Calculated properties

YAlO3 [Imma] was studied in DFT-PBEsol, where its lowest optical phonon at the zone centre (negative if imaginary) equals 118.5 cm⁻¹.
ordered Mo₀.₅W₀.₅B₄ [C2/m] was studied in PET-MAD-S 1.6 (machine-learned potential), where its bulk modulus equals 292 GPa.
bcc lithium was studied in WC, where its density of states within about 0.2 eV of the Fermi level equals 0.477 states/eV per atom and its mean Fermi velocity equals 8.415 10⁵ m/s.
KLaSn2O6 [P4/mmm] was studied in SevenNet-0 (machine-learned potential), where its formation energy equals -2.14 eV/atom.
Within PBE+U, Rb₂NaGdCl₆ [Fm3̄m] is found to have a volume of 32.0 Å³/atom.
Within TPSS, Ti4Si3Ge [P2/m] is found to have a calculated band gap of 0.00 eV.
YScN₂ [P4/mmm] was studied in WC, where its bulk modulus equals 181 GPa.
anti-K2NiF4-type Ca₄Sb₂O (under biaxial strain of -1% in the (001) plane) was studied in PBE0@PBE, where its calculated band gap equals 2.34 eV.
Within DFT (LDA), ZrWO₅ [I4mm] (at a pressure of 10 GPa) is found to have a volume of 16.2 Å³/atom.
Within SevenNet-0 (machine-learned potential), MnAuAl4 [I422] (remark: doubtful: it relaxed to a cell whose proportions differ from the given one's by over 8%) is found to have a shear modulus (Hill average) of 22.64 GPa, a Young's modulus (Hill average) of 63.12 GPa, an elastic constant C11 of 120.6 GPa, an elastic constant C12 of 93.83 GPa, an elastic constant C13 of 74.44 GPa and an elastic constant C33 of 168.3 GPa.
WNb₂ReS₈ [P6̄m2] was studied in optB88-vdW, where its volume equals 19.1 Å³/atom.
Within DFT-PBE, CrTaC₂ [P4/mmm] is found to have a density of states within about 0.2 eV of the Fermi level of 0.512 states/eV per atom, a mean Fermi velocity of 3.384 10⁵ m/s, a spin polarisation near the Fermi level of 44.99 %, a shear modulus (Hill average) of 181.3 GPa, a Young's modulus (Hill average) of 443.8 GPa and an elastic constant C11 of 531.2 GPa.
Within DFT (LDA), a sheet of SnBiSbTe4 is found to have an electron affinity of 4.64 eV.
Within PBE0, Sn3SiO8 [Cmmm] is found to have a calculated smallest direct gap of 3.830 eV.
copper(II) chloride [P4/mmm] was studied in PBE+D3(BJ), where its mean Fermi velocity equals 4.180 10⁵ m/s.
Within DFT-PBEsol, manganese telluride [P6₃/mmc] (at a pressure of 1 GPa) (remark: doubtful) is found to have a density of states within about 0.2 eV of the Fermi level of 0.408 states/eV per atom.